DFT results

Crystal  System  Method  Remark  Result
clean Co(0001)  surface Co atom (bonded to 9 Co, and to S of the adsorbate; level with the adsorbate-free surface's top heavy atom) beside reacted thiophene (rearranged), adsorbate coverage of 1.19 per nm²  PBEsol ΔSCF on r2SCAN+rVV10 geometries  its lab check passed, but had no case like this; other products may be lower; about the mean of a spin-split line  cobalt 2p3/2 core-electron binding energy shift (ΔCEBE) from the same level in the substrate -0.06 eV
clean CoSi2(111) surface with Si–Co–Si trilayer termination  surface Co atom (bonded to 7 Si, and to Cl of the adsorbate; 0.5 Å below the adsorbate-free surface's top heavy atom; one of 2 alike) beside reacted Cl2 (split into 2 × Cl (on Co and Si)), adsorbate coverage of 0.91 per nm²  RPBE ΔSCF on r2SCAN+rVV10 geometries  its lab check passed, but had no case like this; other products may be lower  cobalt 2p3/2 core-electron binding energy shift (ΔCEBE) from the same level in the substrate -0.32 eV
bare RuAl (110) substrate  Co atom (in C10H8Co; bonded to 10 C, and to Ru of the surface) of reacted CoCp2 (split into C10H8Co (on Ru) and 2 × H (on Ru)), adsorbate coverage of 1.00 per nm²  r2SCAN ΔSCF on r2SCAN+rVV10 geometries  not checked against measurements; other products may be lower; less sure for a transition metal in a compound  core-level Co 2p3/2 binding-energy shift (relative to Co bonded to 7 C in gaseous CoCp(CO)2, after adding the adsorbate-free surface's work function) -2.45 eV; initial-state part of the Co 2p3/2 shift (relative to Co bonded to 7 C in gaseous CoCp(CO)2, after adding the adsorbate-free surface's work function) 0.60 eV; final-state (screening) part of the Co 2p3/2 shift (relative to Co bonded to 7 C in gaseous CoCp(CO)2, after adding the adsorbate-free surface's work function) -3.05 eV